First-principles data

crystal; symmetry; theory; remark; result; measured
As1 Cs1 Na2; Fm-3m; WC; -; directional harmonic mean hole mass ⟨1/m_h*⟩⁻¹ 0.182 m_0; -
Co1 K1 O2; P4/nmm; HSE06; not the ground state; "unit-cell edge length a 3.806 angstrom; c-axis lattice parameter 8.004 angstrom; mass density 3.725 g/cc; mean nearest-neighbour (NN) spacing 2.047 angstrom"; a = 3.81, c = 7.91 Å (tetragonal, powder diffraction), density 3.65 g/cm³ (tetragonal, powder, directly measured, not X-ray density)
Br5 Cs3 Rb1 Tl1; P1; r2SCAN; -; bulk modulus 13 GPa; -
C1 N4 Ta3 Ti2; P3m1; r2SCAN; -; "electronic density of states near the Fermi level (within about 0.2 eV) 0.307 states/eV per atom; degree of spin polarisation around E_F 8.10 %; maximum local spin moment 0.579 Bohr magnetons"; -